Computed values

| Crystal | Space group | Theory | Remark | Energy of mixing from Ba2GeBi2 and Ba2SnBi2 in the C2/m structure [meV/atom] |
|---|---|---|---|---|
| monoclinic ordered Ba2Sn0.5Ge0.5Bi2 | Cm, no. 8 | CAM-B3LYP | doubtful: it includes the strain energy of another functional's geometry | 3.545 |